Computed values

With r²SCAN, of the electrons alone, we obtain for zirconia (Pca2_1, No. 29) a refraction index of 2.245 and a double refraction of 0.068. When ZrO2 (phase not stated) is measured, the refractive index is 2.13 and the size of the birefringence is 0.07.
Calculations on CaNi3Sn2 (P-62m, No. 189) with r2SCAN yield a volumetric mass density of 7.14 g cm⁻³, an energy above the convex hull of competing phases of 3 meV atom⁻¹, a cohesion energy of 4.11 eV/atom and a DOS(EF) of 0.40 per eV per atom.